{"compound": "(110)-oriented TaFe₄Al₃ surface", "space_group": "P4/mmm", "system": "8.3-Å-thick slab", "method": "HSE06 hybrid DFT", "remark": "doubtful: it includes the strain energy of another functional's geometry", "γ_surf [J m⁻²]": 1.24}
{"compound": "Ni₆CuIn₅", "space_group": "P6̄m2", "system": "point defect Cd_In (site 2 of 4), 1/15 substitution", "method": "HSE06 hybrid DFT", "mean density of states in a window of roughly ±0.4 eV centred on E_F [states/eV per atom]": 0.322}
{"compound": "Ca₄Cd₃Ag", "space_group": "Im3̄m", "method": "MS-B86bl", "remark": "doubtful: it includes the strain energy of another functional's geometry", "enthalpy of mixing ΔH_mix from the Pm3̄m end members CaAg and CaCd [meV per atom]": 10.01}
{"compound": "3R-MoS2", "space_group": "R3m", "system": "As substituting for Mo, 1 in 16", "method": "r²SCAN+D3(BJ)", "ΔE_sub [eV]": 5.65}
{"compound": "YCuOSe", "space_group": "P4/nmm", "system": "Pd substituting for Cu, 1 in 8", "method": "SevenNet-l3i5 (machine-learned potential)", "ΔE_sub [eV]": 0.30}
{"compound": "TiSn₃S₇Se", "space_group": "R3m", "system": "point defect V_S× (site 3 of 3), 24-atom supercell", "method": "r2SCAN meta-GGA", "calculated largest energy gap near the Fermi level [eV]": 0.345, "calculated E_gap (HOMO-LUMO) [eV]": 0.345}
{"compound": "In₂Te", "system": "slab model of the (110) surface, approx. thickness 12 Å, Tl instead of the outermost In", "method": "DFT-LDA", "work function [eV]": 4.36}
{"compound": "CaSb₂S₄", "space_group": "P1", "system": "point defect Ca_Sb× (site 2 of 4), 28-site supercell, all Δμ = 0 relative to the elemental phases", "method": "DFT (PBEsol)", "remark": "doubtful", "energy of formation [eV]": -3.31}